Calculated properties

Task: estimate the HSE06 hybrid DFT result for molybdenum replacing palladium (9-fold site) in pašavaite (Pd₃Pb₂Te₂) (on 1 of 12 sublattice sites).
Answer: electronic density of states near the Fermi level (within about 0.4 eV) 0.304 states/eV per atom

Task: estimate the PET-OMat-S (machine-learned potential) result for In substituting for Si in MgCu2SiSe4 (Pmn21) (1 in 4).
Answer: ΔE_sub -0.11 eV

Task: estimate the HSE06 hybrid DFT result for NaHf₂VF₁₁ (C2/m).
Answer: calculated largest energy gap near the Fermi level 5.255 eV, calculated HOMO-LUMO gap 4.050 eV and maximum local spin moment 2.463 Bohr magnetons

Q: What does r2SCAN meta-GGA give for CsRbNaAs (P63mc)?
A: The energy relative to the composition-weighted average of Rb₂NaAs and Cs₂NaAs in their P63/mmc forms is 6.789 meV/atom.